[r2SCAN+rVV10] hydroxyl-covered (0001) face of alpha-Al2O3 with 15.3 bridged OH groups/nm², band of the O-H stretch of hydrogen-bonded OH bonded to two Al (mixed with the O-H stretch of weakly hydrogen-bonded OH bonded to two Al; the highest in wavenumber of 3 such; one mode per cell) at the reacting site after the step O-H* + SiMe3Cl → O-SiMe3* + HCl, cell area 1.4 nm² (remark: such values missed their lab check in r2SCAN+rVV10; the product may have lower forms; rough for a hydrogen-bonded group): anharmonic wavenumber (Morse estimate) = 3646 cm-1
[r2SCAN+rVV10] a-SiO2 (4.1 OH/nm²), band of the O-H stretch of weakly hydrogen-bonded OH bonded to Si (one mode per cell) at the reacting site before the step O-H* + O-Hf(NEtMe)3* → (O)2Hf(NEtMe)2* + HNEtMe (earlier: Hf(NEtMe)4 binds at O-H and loses NEtMe as HNEtMe), cell area 1.5 nm² (remark: such values missed their lab check in r2SCAN+rVV10; one small patch, and a learned potential made the glass; rough for a hydrogen-bonded group): anharmonic wavenumber (Morse estimate) = 3541 cm-1